zinc blende BP [F4̄3m, #216], Mnᵢ | DFT (r2SCAN) | d_min(Mn–B), q = +2 2.05 angstrom